First-principles data

formula, system, method, remark, gas-phase electronic part of the Gibbs energy barrier at 25 °C [kJ/mol], continuum solvation part of the Gibbs energy barrier at 25 °C [kJ/mol], zero-point part of the Gibbs energy barrier at 25 °C [kJ/mol], thermal enthalpy part of the Gibbs energy barrier at 25 °C [kJ/mol], entropic (-TΔS) part of the Gibbs energy barrier at 25 °C [kJ/mol]
HF-induced Si–Si bond scission in the silicon model cluster Si(SiH3)(OH)2–SiH3 in the aqueous phase, "with 4 extra explicit water molecules and 1 M etchant, via an associative route", ωB97M-V/SMD//B3LYP-D4, this method missed its lab check, 33.1, -29.1, 8.8, -1.7, 57.2